Computed values

Sc₂CrC₂ in C2/m, Co dopant on a Cr site (CoCr), 1/6 substitution by DFT (r2SCAN) → D(E) averaged from about 0.4 eV below to about 0.4 eV above EF 0.556 states/eV per atom
Mo3VS6Se2 in Imm2 by DFT (LDA) (remark: doubtful) → D(E) averaged from about 0.4 eV below to about 0.4 eV above EF 0.311 states/eV per atom
Ti2MoC2Si in P3m1, neutral Mo-on-Ti antisite (site 3 of 4), 48-atom cell by hybrid DFT (HSE06) → D(E) averaged from about 0.4 eV below to about 0.4 eV above EF 0.323 states/eV per atom
Ba₂Au₃Si in Pmm2, neutral Si-site vacancy (VSi), periodic cell with 24 atoms by DFT (PBEsol) → D(E) averaged from about 0.4 eV below to about 0.4 eV above EF 0.543 states/eV per atom
Rh₄LiSn₇ in Imma, distant pair by DFT (r2SCAN) → D(E) averaged from about 0.4 eV below to about 0.4 eV above EF 0.394 states/eV per atom
BaCaNi₂Si₂ in P4mm, Lu dopant on a Ba site (LuBa), 1/4 substitution by DFT (r2SCAN) → D(E) averaged from about 0.4 eV below to about 0.4 eV above EF 0.666 states/eV per atom
NbW₃S₆Se₂ in Imm2, vanadium dopant on a W site (next to 6 S), 1/6 substitution by DFT (LDA) → D(E) averaged from about 0.4 eV below to about 0.4 eV above EF 0.366 states/eV per atom
MgYCu₄ in F4̄3m by rev-vdW-DF2 → D(E) averaged from about 0.4 eV below to about 0.4 eV above EF 0.452 states/eV per atom
Cu₄SnSb in F4̄3m, neutral Sn-on-Sb antisite defect (SnSb), periodic cell with 24 atoms by TPSS → D(E) averaged from about 0.4 eV below to about 0.4 eV above EF 0.322 states/eV per atom
Ga₈N₃P₃Sb₂ in Pm, neutral N self-interstitial (Nᵢ), periodic cell with 32 atoms by WC → D(E) averaged from about 0.4 eV below to about 0.4 eV above EF 0.134 states/eV per atom
Y₂AgNi₃Ge₄ in C222, Al dopant on a Ge site (AlGe) (site 2 of 3), 1/12 substitution by vdW-DF-C09 → D(E) averaged from about 0.4 eV below to about 0.4 eV above EF 0.481 states/eV per atom
AgCu₂AuSn₂ in Cmcm by DFT (r2SCAN) → D(E) averaged from about 0.4 eV below to about 0.4 eV above EF 0.304 states/eV per atom